Simulation summary

- second intermediate in the aqueous cleavage of the Hf-N bond of Hf(OH)3-NHHf(OH)3 (a cluster model of the oxidised surface of a nitride of Hf) by H2O2 (keeping its O-O bond), 3 further explicit waters, etchant at 1 mol/L, a path on which the metal first binds the new group; at this point: with the bond whole and a new group other than water on the metal: ωB97M-V/SMD//B3LYP-D4 Wiberg bond index of the Hf–N bond to the leaving group 0.47